First-principles data

compound, space group, functional, bulk modulus [GPa]
Be2Cd2SeTe3, Fmm2, r2SCAN, 52
PdLi5, "P-62m, hexagonal", PET-MAD-S 1.6 (machine-learned potential), 29
Ag2LaMg, "R-3m, rhombohedral", r2SCAN, 56
ScSb3SeTe5, Pm, rVV10, 32
ZnCsAs, "P63/mmc, hexagonal", GAM, 23
PtRhRuW, "Pmmm, orthorhombic", PET-OMAD-S (machine-learned potential), 304
CsRb3AuI2Cl, Pm, SevenNet-l3i5+D3(BJ) (machine-learned potential), 13
CuSc2O, R3m, PBEsol, 118
V5Si, "R-3m, rhombohedral", PBEsol, 194
Al4InSbAs4, "R3m, rhombohedral", PET-OMAD-S (machine-learned potential), 60
Ba2ZnSi, Amm2, PBEsol, 24
FeAu5, Cmmm, PET-OMat-S (machine-learned potential), 133